First-principles data

Q: What does PBEsol give for NiSi (Pmmn) (-1.2% uniaxial strain along [010])?
A: The average DOS within approximately ±0.2 eV of the Fermi level is 0.276 states/eV per atom, the average electron speed at the Fermi level is 5.766 10⁵ m/s, the total energy per atom referenced to zero strain is 0.185 meV/atom and the uniaxial tensile stress (negative in compression) is -0.628 GPa.

Task: estimate the PBE+D3(BJ) result for TaReS2Te2 (P-6m2, no. 187).
Answer: average DOS within approximately ±0.2 eV of the Fermi level 0.584 states/eV per atom

Q: What does PBEsol give for Mg2CdFeO4 (P4/mmm, no. 123) (P = 10 GPa)?
A: The average DOS within approximately ±0.2 eV of the Fermi level is 0.371 states/eV per atom, the spin polarisation in the vicinity of the Fermi level is -69.78 % and the largest atomic spin magnetic moment is 2.713 μB.

Task: estimate the revPBE result for TiMoN2 (P-6m2).
Answer: average DOS within approximately ±0.2 eV of the Fermi level 0.598 states/eV per atom and average electron speed at the Fermi level 2.499 10⁵ m/s

Q: What does PBEsol give for Co4Ag (C2, no. 5) (+4.5% [100]/[010] shear strain)?
A: The average DOS within approximately ±0.2 eV of the Fermi level is 1.014 states/eV per atom, the spin polarisation in the vicinity of the Fermi level is -68.39 %, the largest atomic spin magnetic moment is 1.681 μB, the total energy per atom referenced to zero strain is 4.915 meV/atom and the τ_shear is 2.894 GPa.

Task: estimate the optB86b-vdW result for a sheet of BaSnSe2Te.
Answer: average DOS within approximately ±0.2 eV of the Fermi level 1.274 states/eV per atom

Q: What does PBE+D3(BJ) give for ReVS2Se2 (P3m1, no. 156) (P = 1.5 GPa)?
A: The average DOS within approximately ±0.2 eV of the Fermi level is 0.868 states/eV per atom.

Q: What does TPSS give for ZrVN2 (P-6m2)?
A: The average DOS within approximately ±0.2 eV of the Fermi level is 0.502 states/eV per atom.

Task: estimate the PBE result for MnFe3 (P4/mmm, no. 123) (-1% biaxial strain parallel to (110)).
Answer: average DOS within approximately ±0.2 eV of the Fermi level 1.100 states/eV per atom, average electron speed at the Fermi level 2.615 10⁵ m/s, spin polarisation in the vicinity of the Fermi level 48.25 %, largest atomic spin magnetic moment 2.153 μB, total energy per atom referenced to zero strain 1.693 meV/atom and mean in-plane stress σ∥ (positive = tensile) -2.405 GPa

Q: What does r2SCAN give for Fe4STe3 (Amm2, no. 38)?
A: The average DOS within approximately ±0.2 eV of the Fermi level is 0.592 states/eV per atom, the spin polarisation in the vicinity of the Fermi level is 20.68 % and the largest atomic spin magnetic moment is 2.602 μB.

Q: What does LDA give for ScTaSb2Cl2 (P2/m, no. 10)?
A: The average DOS within approximately ±0.2 eV of the Fermi level is 0.513 states/eV per atom.

Q: What does PBE give for SrIn2 (P63/mmc, no. 194)?
A: The average DOS within approximately ±0.2 eV of the Fermi level is 0.173 states/eV per atom.

Q: What does r2SCAN give for BaPbRu2O6 (Imm2, no. 44)?
A: The average DOS within approximately ±0.2 eV of the Fermi level is 0.224 states/eV per atom, the spin polarisation in the vicinity of the Fermi level is -91.38 % and the largest atomic spin magnetic moment is 1.064 μB.

Q: What does PBEsol give for rock-salt niobium carbide (Fm-3m, no. 225)?
A: The average DOS within approximately ±0.2 eV of the Fermi level is 0.361 states/eV per atom and the average electron speed at the Fermi level is 8.181 10⁵ m/s.

Q: What does PBE give for ZrNbW2N4 (Pmm2, no. 25) (-1.5% (001) biaxial strain, out-of-plane dimension fixed)?
A: The average DOS within approximately ±0.2 eV of the Fermi level is 0.256 states/eV per atom.

Task: estimate the LDA result for CrNbSe4 (Cmmm, no. 65).
Answer: average DOS within approximately ±0.2 eV of the Fermi level 0.551 states/eV per atom, spin polarisation in the vicinity of the Fermi level 25.52 % and largest atomic spin magnetic moment 2.348 μB